Simulation summary

crystal; symmetry; method; formation energy [eV per atom]
orthorhombic NaInP2S6; Fdd2; r2SCAN+rVV10; -0.65
Ni3PaO6; R3; r2SCAN+U; -2.02
kappa-phase Hf9W4Ni; -; r2SCAN; -0.15
monoclinic Na2SmAcTe4; P2/m; r2SCAN+rVV10; -1.60